{"compound": "Ga9 Sc1 Zr2", "space_group": "#123", "method": "r²SCAN", "shear modulus [GPa]": 36.4, "Young's modulus [GPa]": 97.1, "Poisson ratio": 0.33, "density [g/cm³]": 6.95, "hydrostatic bulk modulus [GPa]": 97.2, "universal anisotropy index": 0.03}